Simulation summary

Calculations on an O atom (bonded to 3 Ga; 3.73 Å from the defect) at interstitial H (charge +1; as a hydroxyl; nearest metals Ga at 2.5 Å, Ga at 2.6 Å, Ga at 2.7 Å, In at 2.8 Å and Zn at 2.8 Å) in non-crystalline InGaZnO4 formed by cooling at 270 kelvin per picosecond with HSE06 on r2SCAN geometries (remark: such values missed their lab check; a learned potential made the glass) yield a C_Q (e²qQ/h) of ¹⁷O of 5.76 MHz.